Calculated properties

HSE06 predicts that the (100) face of CsNaTe (P4/nmm) (10.5 Å thin film) has a mean nearest-neighbour distance of 3.268 Å, a slab thickness between the outermost nuclei of 8.068 Å and a min. internuclear distance of 2.995 Å.
PBEsol predicts that Sc2Rh5ZnB2 (P4/mbm) has a mean density of states in a window of roughly ±0.4 eV centred on E$_F$ of 0.361 states/eV per atom.
MACE-MPA-0 (machine-learned potential) gives Mg$_4$In$_2$N (I4$_1$/amd) (remark: without LO-TO splitting) a highest optical phonon frequency at Γ of 400 cm⁻¹.
r2SCAN gives Sr$_2$CaMg$_3$ (P4/mmm) a cell volume per atom of 35.1 Å³/atom.
PBEsol predicts that a film with its surfaces parallel to the (110) planes of MgSc$_2$Ir (~9 Å thick, indexed on the ordered crystal's axes, outermost Ir replaced by Co) has a mean nearest-neighbour distance of 2.693 Å, a thickness t measured between outermost atomic centres of 6.830 Å and a nearest-neighbor distance between a substituted site and the rest of the film of 2.461 Å.
B3PW91 predicts that CaSnSeS (I$\bar{4}$m2) has a cell volume per atom of 25.6 Å³/atom.
r2SCAN gives the (010) surface of Y2NiGe6 (Amm2) (5.9 Å film) an electron work function of 4.27 eV.
rMS-RPBEl gives Pd substituting for Ru in VRuCoSi3 (R3m) (1 in 4) a mean density of states in a window of roughly ±0.4 eV centred on E$_F$ of 0.586 states/eV per atom.
LDA predicts that the (001) face of CaTiF$_6$ (Fm$\bar{3}$m) (8.2 Å thin film) has an EA of 4.67 eV.
r2SCAN gives W substituting for Ti in MgTiPt6 (P4/mmm) (1 in 4) a mean density of states in a window of roughly ±0.4 eV centred on E$_F$ of 0.516 states/eV per atom.
r2SCAN+D3(BJ) predicts that Bi$_{Sn}$ (site 1 of 2) in ordered Sn$_{0.2}$Ge$_{0.8}$ (Cm) (on 1 of 6 sublattice sites) (remark: doubtful: it includes the strain energy of another functional's geometry) has a substitution energy E$_{sub}$ of 1.12 eV.
PBEsol predicts that a film with its surfaces parallel to the (001) planes of Sc$_6$Ag$_5$Sn (parent-cubic {110} orientation, thickness of about 7 Å, with replacement of the outermost silver by magnesium) has a mean density of states in a window of roughly ±0.2 eV centred on E$_F$ of 1.466 states/eV per atom.
HSE06 gives the (10$\bar{1}$1) face of AlB$_2$ (P6/mmm) (10.2 Å thin film) (remark: doubtful) an electron work function of 4.28 eV.
PBEsol+DMFT gives Sn$_{V}$ in MnBiVO$_5$ (P$\bar{1}$) (on 1 of 4 sublattice sites) a largest lasting magnetic moment of any d shell in the paramagnetic regime of 4.822 μB and a largest instantaneous d-shell moment m$_{inst}$ of 4.841 μB.
r2SCAN+SOC predicts that Ta$_2$Nb$_2$Ru (I4/mmm) has a mean density of states in a window of roughly ±0.2 eV centred on E$_F$ of 0.581 states/eV per atom.
mBEEF predicts that the (10$\bar{1}$0) face of HfV$_2$B$_6$ (P6/mmm) (9.1 Å thin film) has an electron work function of 5.51 eV.
SCAN predicts that the (010) face of ordered Mg$_{0.5}$Hg$_{0.5}$S (Cm) (10.3 Å thin film) has an ionization potential of 6.23 eV.
r2SCAN0 predicts that Ba$_4$CrCuF$_{12}$ (C2/m) has a net magnetization of 0.17 μB per atom.
HISS gives a (001) film of Au6Ag5In (about 12 Å thick ({110} on the underlying tetragonal axes), with Hg for the outermost Au) a calculated energy band gap of 0.00 eV.
PBEsol gives the (010) face of BiIn$_3$Se$_6$ (P2$_1$/m) (6.2 Å thin film) a specific surface energy of 0.53 J m⁻².
LDA gives MgCd$_5$S$_2$Te$_4$ (P3m1) a calculated energy separation between the highest filled and lowest empty states of 0.107 eV.
rVV10 gives a two-dimensional crystal of InAlSe$_3$ (R3m) (N = 2 layers) a mean nearest-neighbour distance of 2.519 Å, a thickness t measured between outermost atomic centres of 16.22 Å and an avg. interlayer spacing of 9.674 Å.
WC predicts that F$_{i}^{0}$ in Rb$_2$CrF$_5$ (P4/mmm) (32-atom supercell) (remark: doubtful) has a total spin moment per cell of 0.000 μB and a maximum spin magnetic moment on a single atom of 2.451 μB.
HSE06+D3(BJ) predicts that a two-dimensional crystal of AgC$_2$S$_2$O$_6$F$_6$ (P$\bar{1}$) (1L) (remark: doubtful: it includes the strain energy of another functional's geometry) has an E$_f$ of -1.30 eV per atom.
HSE06 gives the (001) face of Ta$_4$In (I4/m) (5.2 Å thin film) an electron work function of 3.64 eV.
PBEsol predicts that a film with its surfaces parallel to the (100) planes of TiMo$_2$Al$_2$ (~10 Å thick, indexed on the ordered crystal's axes, outermost Al replaced by Co) has an electron work function of 4.33 eV.
LDA predicts that the (100) face of LiVF$_4$ (Cmmm) (9.6 Å thin film) (remark: doubtful: it includes the strain energy of another functional's geometry) has a specific surface energy of 1.93 J m⁻².
r2SCAN+D3(BJ) gives Sb$_{Te}$ (site 3 of 3) in In$_4$Ga$_4$Se$_5$Te$_3$ (Pm) (on 1 of 6 sublattice sites) (remark: doubtful: the k-mesh, or the interpolation on it, may be too coarse) a cell parameter a of 7.022 Å, a lattice parameter b of 3.957 Å, a length of lattice vector c of 16.80 Å, a mean distance between the dopant and its 3 nearest neighbours of 2.764 Å and a volume change per atom of -0.764 %.
HSE12s predicts that a film with its surfaces parallel to the (100) planes of TiAu (thickness of about 14 Å, with substitution of the outermost Au by Pt) has a calculated energy band gap of 0.00 eV.
r2SCAN gives Zn$_{La}^{0}$ in Mg$_8$LaZn$_4$ (I4/mmm) (52-atom supercell) an average outward movement of the atoms coordinating the defect site of -0.009 Å and a maximum host-atom displacement Δr$_{max}$ of 0.206 Å.
PET-OMat-S (machine-learned potential) gives Al$_{Si}$ in Pd$_5$SnSi (P4/mmm) (on 1 of 4 sublattice sites) a substitution energy E$_{sub}$ of 0.22 eV.
HSE06 gives the (010) surface of Pb3SnSe2Te2 (Cm) (4.4 Å film) an ionization potential of 4.98 eV.